Simulation summary

With DFT (LDA), we obtain for hexagonal Rb2Te (space group #194) (on the lattice of K2Te) a mean nearest-neighbor separation of 3.402 Å and a mean radius of the first coordination shell around the rubidium site of 3.678 Å.